{"formula": "amorphous Si3N4 with 4.3 NH2 and 4.3 NH per nm²", "case": "bis(ethylcyclopentadienyl)ruthenium adsorbed on a full inhibitor layer of butanoic acid (bound by nPrCOOH + NH2* → C4H7O2* + NH3; 4.3 per nm²), 1.16 nm² cell, gas at 10 Pa", "xc": "transition-state theory on optB88-vdW//r²SCAN+rVV10", "remark": "not checked against measurements; one patch of a glass that a learned potential made; the slab has a lower form; with estimated vibrations", "log10 θ_mol,eq (fractional, non-reactive) at 250 °C": -4.9}
{"formula": "methylated amorphous SiO2 (a model of SiOCH), with 2.8 Si-CH3 and 1.4 OH per nm²", "case": "(cyclopentadienyl)trimethoxohafnium adsorbed, 1.45 nm² cell, gas at 10 Pa", "xc": "transition-state theory on rev-vdW-DF2//r²SCAN+rVV10", "remark": "not checked against measurements; one patch of a glass that a learned potential made; the slab may have a lower form", "log10 θ_mol,eq (fractional, non-reactive) at 250 °C": -10.0}
{"formula": "bare W(110)", "case": "tetrakis(dimethylamido)hafnium adsorbed on a full inhibitor layer of methoxytrimethylsilane (bound by SiMe3(OMe) → SiC4H11O* + ½ H2; 2.7 per nm²), less one molecule per cell,, 1.48 nm² cell, gas at 10 Pa", "xc": "transition-state theory on r²SCAN+rVV10", "remark": "not checked against measurements; with estimated vibrations", "log10 θ_mol,eq (fractional, non-reactive) at 250 °C": -5.4}
{"formula": "clean ruthenium (0001) surface", "case": "tetrakis(dimethylamido)hafnium adsorbed on a full inhibitor layer of N,N-dimethylaniline (bound by PhNMe2 → C8H10N* + ½ H2; 1.9 per nm²), less one molecule per cell,, 1.57 nm² slab cell, gas phase at 10 Pa", "xc": "transition-state theory on optB88-vdW//r²SCAN+rVV10", "remark": "not checked against measurements; with estimated vibrations", "log10 θ_mol,eq (fractional, non-reactive) at 250 °C": -0.1}